Computed values

r2SCAN run on C40 titanium disilicide(10-10) (space group P6222) finished: work function = 3.8 eV; vs experiment: TiSi2 (Fddd): work function 3.95 eV